Crystal & System & Functional & Remark & Saturated surface coverage, with filling stopped when sites run out or the energy gain per further molecule is more than 0.5 eV below that of the first [molecules per nm²] \\
\hline
amorphous SiO2 with 4.1 OH/nm² & inhibitor layer of chlorotrimethylsilane (bound by SiMe3Cl + H* → SiC3H9* + HCl), 1.45 nm² supercell & r2SCAN+rVV10 & this method missed its lab check on layers' densities and losses; one patch of a glass that a learned potential made; the slab has a lower form; this layer may not form & 2.8 \\